First-principles data

r2SCAN+rVV10 run on clean (110) surface of molybdenum, reaction C4H7O* + H2 → butanal + H* at a full inhibitor layer of butanal (bound by butanal → C4H7O* + ½ H2; 5.9 per nm²), in-plane cell area 1.54 nm² (remark: this method missed its lab check on layers' densities and losses; the reference surface relaxed to a lower form) finished: reaction energy (from the separated reactants to the adsorbed products) = -0.89 eV, reaction energy (from the separated reactants to the separated products) = 0.95 eV, desorption energy of the gaseous product = 1.84 eV
optB88-vdW//r2SCAN+rVV10 run on clean (0001) surface of ruthenium, reaction Ti(NMe2)4 → C8H23N4Ti* + H* (by C-H scission; Ti(NMe2)4 = tetrakis(dimethylamido)titanium) at a full inhibitor layer of butanethiol (bound by BuSH → C4H9S* + ½ H2; 5.7 per nm²), less one molecule per cell,, in-plane cell area 1.57 nm² (remark: not checked against measurements; a product has no bond to the surface, and might desorb) finished: reaction energy (from the separated reactants to the adsorbed products) = 0.16 eV